- thermal Ru ALD on Ru(0001) with RuCl4 as precursor and AlH3(N(CH3)3) as co-reactant, doses: 10 Pa for 2 s then 100 Pa for 10 s, with 5 s purges: a mean-field microkinetic model on RPBE//rev-vdW-DF2 (worse than guessing on published processes) (remark: this model missed its lab check; saturation is unsure, as dense layers rebuild the surface; the cycles deposit an excess of the co-reactant's metal, off the film's composition; the co-reactant alone keeps depositing its own metal) net areal density of Ru atoms added per cycle at 200 °C 16 atoms/nm²